Computed values

| compound | space group | system | functional | result |
|---|---|---|---|---|
| ordered Ge0.75Si0.25O2 | Imm2 | - | rigid-ion Morse (force field) | atomic volume 9.1 Å³ per atom |
| ordered RuBr1.5I1.5 | Amm2 | -1.2% biaxial strain in the (100) plane | PBE+D3(BJ) | atomic volume 28.0 Å³ per atom |
| ordered Sc0.5In0.5N | R-3m | - | PET-OMAD-S+D3(BJ) (machine-learned potential) | frequency of the lowest Γ-point optical mode (negative values denote imaginary frequencies) 158.0 1/cm |
| ordered Si0.25Ge0.75 | P-4m2 | - | LDA | formation energy per atom 0.01 eV per atom |